First-principles data

Task: estimate the rev-vdW-DF2 result for Zn_5 on ML 1T-SnS$_2$ (lowest-energy structure found, unreacted with the surface) (remark: the same calculation in r2SCAN+rVV10 missed its lab check; rests on an intact structure that is metastable against reacting with the surface; the flat form isn't level).
Answer: energy per metal atom referenced to the bulk phase of the metal 0.53 eV, per-atom atomisation energy of the adsorbed cluster into gas-phase atoms, leaving the clean slab 0.57 eV and energy to split into supported clusters of 3 and 2 atoms -0.22 eV